Calculated properties

* antipolar Pbca phase of HfO2 with 6.25% Ti substitution on the cation sublattice, in-plane lattice fixed to the polar phase's (001) plane at -3% biaxial strain, most stable orientation of this phase, one Hf30Ti2O64 special quasirandom structure: HSE06 on r2SCAN+rVV10 geometries (remark: not checked against measurements) calculated band gap (counting any defect levels) 4.7 eV
* 4L-WS2 in the AbA/BaB/AbA/BaB stacking configuration, sites labeled bottom to top, uppercase for anions and lowercase for cations: HSE06 on r2SCAN+rVV10 geometries (remark: not checked against measurements) calculated band gap 1.7 eV
* Pca2₁ ZrO2 with Ca on 3.12% and Mo on 3.12% of the cation sites, cell relaxed to zero stress, single Zr30CaMoO64 SQS, all units switched together via the tetragonal structure: HSE06 on r2SCAN+rVV10 geometries calculated band gap (at the transition state) 3.4 eV
* antipolar Pbca phase of Hf0.5Zr0.5O2 with 3.12% Ti substitution on the cation sublattice, σ = 0, single SQS configuration, Zr16Hf15TiO64: HSE06 on r2SCAN+rVV10 geometries (remark: not checked against measurements) calculated band gap (counting any defect levels) 4.8 eV
* GaN:Ca,Si (25 and 25 cat%, respectively), layered hexagonal structure with the layers fixed flat, σ = 0, single SQS configuration, Ga24Ca12Si12N48: HSE06 on r2SCAN+rVV10 geometries (remark: this method missed its lab check) calculated band gap (counting any defect levels) 2.0 eV
* centrosymmetric orthorhombic (Pbcn) HfO2 with Si dopants on 6.25% of the metal sites, in-plane lattice fixed to the polar phase's (001) plane at -3% biaxial strain, most stable orientation of this phase, one Hf30Si2O64 special quasirandom structure: HSE06 on r2SCAN+rVV10 geometries (remark: not checked against measurements) calculated band gap (counting any defect levels) 6.3 eV
* rock salt ZnO with Be on 16.7% of the cation sites, stress-free, one quasi-random Zn40Be8O48 cell: HSE06 on r2SCAN+rVV10 geometries (remark: this method missed its lab check) calculated band gap (counting any defect levels) 3.1 eV
* La-doped wurtzite Al0.67Sc0.33N with La on 2.08% of cation sites, σ = 0, single SQS configuration, Al31Sc16LaN48: HSE06 on r2SCAN+rVV10 geometries (remark: this method missed its lab check) calculated band gap (counting any defect levels) 4.4 eV
* 5-layer stack of MoS2 in AbA BcB CaC BcB AbA stacking, sites labeled bottom to top, uppercase for anions and lowercase for cations: LDA (remark: not checked against measurements) calculated band gap 0.8 eV
* ZrO2 (polar orthorhombic, Pca2_1) co-doped with La on 6.25% and Si on 3.12% of cation sites, with charge-compensating vacancies on 1.56% of the O sublattice, σ = 0, single SQS configuration, Zr29La2SiO63: r2SCAN+rVV10 (remark: not checked against measurements) calculated band gap (counting any defect levels) 4.1 eV
* germanium-doped wurtzite Al0.67Sc0.33N (12.5% of the cation sites) with 4.17% compensating cation vacancies, σ = 0, single SQS configuration, Al24Sc16Ge6N48: r2SCAN (remark: the same calculation in HSE06 missed its lab check) calculated band gap (counting any defect levels) 2.6 eV
* Sc-doped wurtzite AlN with Sc on 41.7% of cation sites, (0001) film, εxx = εyy = +3%, single SQS cell (Al28Sc20N48): r2SCAN (remark: the same calculation in HSE06 missed its lab check) calculated band gap (counting any defect levels) 2.6 eV
* wurtzite GaN with In on 4.17% of the cation sites, stress-free, one quasi-random Ga46In2N48 cell: r2SCAN (remark: the same calculation in HSE06 missed its lab check) calculated band gap (counting any defect levels) 2.2 eV
* monoclinic HfO2, space group P21/c, with Lu on 3.12% and Ta on 3.12% of cation sites, σ = 0, single SQS configuration, Hf30LuTaO64: LDA (remark: not checked against measurements) calculated band gap (counting any defect levels) 3.6 eV
* Pca2₁ HfO2 with La on 6.25% and Ta on 6.25% of the cation sites, (001) film, εxx = εyy = +2%, single SQS cell (Hf28La2Ta2O64): r2SCAN (remark: not checked against measurements) calculated band gap (counting any defect levels) 4.2 eV
* wurtzite GaN with Sc on 25% of the cation sites, stress-free, one quasi-random Ga36Sc12N48 cell: PBEsol (remark: the same calculation in HSE06 missed its lab check) calculated band gap (counting any defect levels) 2.4 eV
* phosphorus- and nitrogen-doped TiO2 anatase (1 P in place of titanium and 1 N in place of oxygen in 8 formula units), most stable of the configurations tested, unstressed, P1 space group: DD-PBE0 on r2SCAN+rVV10 geometries (remark: not checked against measurements) calculated band gap 3.5 eV
* tetragonal P42/nmc Hf0.5Zr0.5O2 with Sc substituting 6.25% of the cation sites and charge-compensating vacancies on 1.56% of the O sites, in-plane lattice fixed to the polar phase's (001) plane at -2% biaxial strain, most stable orientation of this phase, one Hf15Zr15Sc2O63 special quasirandom structure: r2SCAN (remark: not checked against measurements) calculated band gap (counting any defect levels) 4.5 eV
* a (001) superlattice of rutile TiO2 and GeO2, 3 and 1 cation planes in turn, stress-free, space group Amm2: DD-PBE0 on r2SCAN+rVV10 geometries (remark: not checked against measurements) calculated band gap 3.0 eV
* wurtzite AlN co-doped with Ca (8.33% of cation sites) and Si (8.33% of cation sites), cell relaxed to zero stress, single Al40Ca4Si4N48 SQS, lowest-energy polarization inversion path found with no imposed uniformity, 48 f.u.: HSE06 on r2SCAN+rVV10 geometries calculated band gap (at the transition state) 4.2 eV
* rs-Al0.67Sc0.33N doped with 8.33 cation% Ca and 8.33 anion% O, σ = 0, single SQS configuration, Al28Sc16Ca4N44O4: HSE06 on r2SCAN+rVV10 geometries (remark: this method missed its lab check) calculated band gap (counting any defect levels) 2.6 eV
* 5-layer stack of WSe2 in AbA BcB CbC BcB CaC stacking, sites labeled bottom to top, uppercase for anions and lowercase for cations: LDA (remark: not checked against measurements) calculated band gap 0.9 eV
* TiO2 (structure type α-PbO2) with Hf-for-Ti substitution at a level of 6 Hf per 8 f.u., one quasi-random cell, stress-free, space group Pc: HSE06 on r2SCAN+rVV10 geometries (remark: not checked against measurements; the α-PbO2-type cell's phonons weren't tested) calculated band gap 5.1 eV
* Mg-doped wurtzite ZnO with Mg on 66.7% of cation sites, biaxially strained (-1%) (0001) film, single Mg32Zn16O48 SQS, coherent polarization reversal through the layered hexagonal phase: HSE06 on r2SCAN+rVV10 geometries calculated band gap (at the transition state) 4.5 eV
* NaCl-type ZnO with Mg substituting 75% of the cations, σ = 0, single SQS configuration, Mg36Zn12O48: LDA (remark: the same calculation in HSE06 missed its lab check) calculated band gap (counting any defect levels) 3.1 eV
* polar orthorhombic (Pca2_1) ZrO2, Sn on 6.25% of cation sites, uncompensated O vacancies on 3.12% of O sites, σ = 0, single SQS configuration, Zr30Sn2O62: r2SCAN (remark: not checked against measurements) calculated band gap (counting any defect levels) 2.8 eV
* perovskite-type SrTiO3, (110) film coherently strained to SrIrO3, space group Cc: LDA (remark: not checked against measurements) calculated band gap 2.0 eV
* noncentrosymmetric orthorhombic Pca2₁ polymorph of HfO2, biaxial strain -1% in the (011) film plane, domain-wall-free polarization switching through the t-phase: HSE06 on r2SCAN+rVV10 geometries calculated band gap (at the transition state) 6.4 eV
* tetragonal (P42/nmc) Hf0.5Zr0.5O2 with Ti on 6.25% of the cation sites, clamped to the polar phase's (111) plane at 0% biaxial strain, in its own lowest orientation, one quasi-random Hf15Zr15Ti2O64 cell: r2SCAN+rVV10 (remark: not checked against measurements) calculated band gap (counting any defect levels) 3.9 eV
* monoclinic (P21/c) HfO2 with Al on 12.5% of the cation sites and compensating vacancies on 3.12% of the O sites, with the dopants filling adjacent cation planes in turn, normal to the polar phase's a axis, fully relaxed Hf28Al4O62 supercell: HSE06 (remark: not checked against measurements) calculated band gap (counting any defect levels) 5.7 eV
* non-polar orthorhombic ZrO2 (space group Pbcn) co-doped with 12.5 cat.% In and 12.5 cat.% Ta, σ = 0, single SQS configuration, Zr24In4Ta4O64: r2SCAN+rVV10 (remark: not checked against measurements) calculated band gap (counting any defect levels) 4.4 eV
* 3-layer stack of MoSi2N4 in AbBcBbA CaAbAaC AcCbCcA stacking, sites labeled bottom to top, uppercase for anions and lowercase for cations: HSE06 on r2SCAN+rVV10 geometries (remark: not checked against measurements) calculated band gap 2.2 eV